First-principles data

Task: estimate the transition-state theory with Eckart tunneling on ωB97M-V//ωB97X-D3(BJ) result for the protolytic elimination of CH3OH from Si(OCH3)4 + CH3CH2OH to form Si(OCH2CH3)(OCH3)3 in the gas phase (remark: this method missed its lab check on rates).
Answer: log10 per-collision reaction probability (HPL, 100 °C) -18.2, log10 per-collision reaction probability (HPL, 200 °C) -15.7, log10 per-collision reaction probability (HPL, 300 °C) -14.1 and log10 per-collision reaction probability (HPL, 400 °C) -12.9

Task: estimate the transition-state theory with Eckart tunneling on ωB97M-V//ωB97X-D3(BJ) result for the protolytic elimination of HCl from BCl3 + CH3CH2OH to form BCl2OCH2CH3 in the gas phase (remark: this method missed its lab check on rates).
Answer: log10 per-collision reaction probability (HPL, 100 °C) -7.3, log10 per-collision reaction probability (HPL, 200 °C) -6.9, log10 per-collision reaction probability (HPL, 300 °C) -6.6 and log10 per-collision reaction probability (HPL, 400 °C) -6.3

Q: What does transition-state theory with Eckart tunneling on ωB97M-V//ωB97X-D3(BJ) give for the protolytic elimination of H2 from GeH4 + PH3 to form GeH3PH2 in the gas phase (remark: this method missed its lab check on rates)?
A: The log10 per-collision reaction probability (HPL, 100 °C) is -38.2, the log10 per-collision reaction probability (HPL, 200 °C) is -31.1, the log10 per-collision reaction probability (HPL, 300 °C) is -26.2 and the log10 per-collision reaction probability (HPL, 400 °C) is -22.7.

Task: estimate the transition-state theory with Eckart tunneling on ωB97M-V//ωB97X-D3(BJ) result for the gas-phase protolysis Ir(CH2CHCHCH2)Cp + N2H4 → Ir(CH2CHCHCH2)(NH2NH) + CpH (remark: this method missed its lab check on rates).
Answer: log10 per-collision reaction probability (HPL, 100 °C) -26.7, log10 per-collision reaction probability (HPL, 200 °C) -22.3, log10 per-collision reaction probability (HPL, 300 °C) -19.3 and log10 per-collision reaction probability (HPL, 400 °C) -17.3

Q: What does transition-state theory with Eckart tunneling on ωB97M-V//ωB97X-D3(BJ) give for the protolytic elimination of HCl from BCl2NH2 + NH3 to form BCl(NH2)2 in the gas phase (remark: this method missed its lab check on rates)?
A: The log10 per-collision reaction probability (HPL, 100 °C) is -9.2, the log10 per-collision reaction probability (HPL, 200 °C) is -8.1, the log10 per-collision reaction probability (HPL, 300 °C) is -7.4 and the log10 per-collision reaction probability (HPL, 400 °C) is -6.9.

Q: What does transition-state theory with Eckart tunneling on ωB97M-V//ωB97X-D3(BJ) give for the gas-phase oxidative addition PtCl2(CO)2 + HF → PtHCl2F(CO)2 (remark: this method missed its lab check on rates; a far lower saddle may exist; may be far slower at low pressure)?
A: The log10 per-collision reaction probability (HPL, 100 °C) is -45.4, the log10 per-collision reaction probability (HPL, 200 °C) is -36.7, the log10 per-collision reaction probability (HPL, 300 °C) is -30.9 and the log10 per-collision reaction probability (HPL, 400 °C) is -26.8.

Task: estimate the transition-state theory with Eckart tunneling on ωB97M-V//ωB97X-D3(BJ) result for the protolytic elimination of HCl from Nb(NH2)2Cl3 + NH3 to form Nb(NH2)3Cl2 in the gas phase (remark: this method missed its lab check on rates).
Answer: log10 per-collision reaction probability (HPL, 100 °C) -9.2, log10 per-collision reaction probability (HPL, 200 °C) -8.3, log10 per-collision reaction probability (HPL, 300 °C) -7.6 and log10 per-collision reaction probability (HPL, 400 °C) -7.2

Q: What does transition-state theory with Eckart tunneling on ωB97M-V//ωB97X-D3(BJ) give for the abstraction reaction IrCl(CO)3 + SiH3 → Ir(CO)3 + SiH3Cl in the gas phase (remark: not checked against measurements; in ωB97M-V at 300 °C it's limited by collisions, so only an upper bound; overstated, as the saddle lies below the reactants; strong spin-orbit coupling is left out)?
A: The log10 per-collision reaction probability (HPL, 100 °C) is 0.0, the log10 per-collision reaction probability (HPL, 200 °C) is 0.0, the log10 per-collision reaction probability (HPL, 300 °C) is -0.2 and the log10 per-collision reaction probability (HPL, 400 °C) is -0.6.

Q: What does transition-state theory with Eckart tunneling on ωB97M-V//ωB97X-D3(BJ) give for the gas-phase reaction Ru(C2H5)Cp(CO) + Si(NH2)(OSiH3)3 → RuH(NHSi(OSiH3)3)(C2H5)Cp(CO) (second reactant: a molecular model of an amino group on oxide; surface modeled: silicon oxynitride) (remark: not checked against measurements)?
A: The log10 per-collision reaction probability (HPL, 100 °C) is -17.2, the log10 per-collision reaction probability (HPL, 200 °C) is -15.4, the log10 per-collision reaction probability (HPL, 300 °C) is -14.1 and the log10 per-collision reaction probability (HPL, 400 °C) is -13.2.

Q: What does transition-state theory with Eckart tunneling on ωB97M-V//ωB97X-D3(BJ) give for the gas-phase abstraction Ru(CH2CHCHCH2)(PhEt) + Br → Ru(cyclo[C(CHCH3)CHCHCHCHCH])(CH2CHCHCH2) + HBr (PhEt: ethylbenzene) (remark: not checked against measurements; the pair may be trapped as a complex)?
A: The log10 per-collision reaction probability (HPL, 100 °C) is -2.8, the log10 per-collision reaction probability (HPL, 200 °C) is -2.8, the log10 per-collision reaction probability (HPL, 300 °C) is -2.8 and the log10 per-collision reaction probability (HPL, 400 °C) is -2.7.

Task: estimate the transition-state theory with Eckart tunneling on ωB97M-V//ωB97X-D3(BJ) result for O + Ga(C2H5)3 → OH + Ga(C2H4)(C2H5)2 (abstraction, gas phase) (remark: in ωB97M-V at 300 °C it's limited by collisions, so only an upper bound; overstated, as the saddle lies below the reactants; the pair may be trapped as a complex).
Answer: log10 per-collision reaction probability (HPL, 100 °C) 0.0, log10 per-collision reaction probability (HPL, 200 °C) 0.0, log10 per-collision reaction probability (HPL, 300 °C) 0.0 and log10 per-collision reaction probability (HPL, 400 °C) 0.0

Task: estimate the transition-state theory with Eckart tunneling on ωB97M-V//ωB97X-D3(BJ) result for the gas-phase addition RuO4 + SiCl(CH3)3 → RuO3(Si(CH3)3(O))Cl (remark: not checked against measurements; may be far slower at low pressure).
Answer: log10 per-collision reaction probability (HPL, 100 °C) -25.0, log10 per-collision reaction probability (HPL, 200 °C) -20.7, log10 per-collision reaction probability (HPL, 300 °C) -18.0 and log10 per-collision reaction probability (HPL, 400 °C) -16.0